DFT results

Cmcm Hf3AlN(010) on P63/mmc BaAgSb(10-10)
functional: r2SCAN+rVV10 with HSE06 band edges
remark: this method failed a lab check: a barrier's change between two metals on one substrate
φ_Bn: 0.102 eV
φ_Bp: 0.253 eV

Co(0001)/ZnO(101̄0)
functional: r2SCAN+rVV10 with HSE06 band edges
φ_Bn: 0.221 eV

P213 RhSi(100) on R-3m YOF(0001), fit 2
functional: r2SCAN+rVV10 with HSE06 band edges
remark: this method failed a lab check: a barrier's change between two metals on one substrate
φ_Bn: 2.92 eV
φ_Bp: 3.74 eV

Mo(110)/polar orthorhombic hafnia-type HfO₂(110)
functional: r2SCAN+rVV10 with HSE06 band edges
φ_Bn: 2.15 eV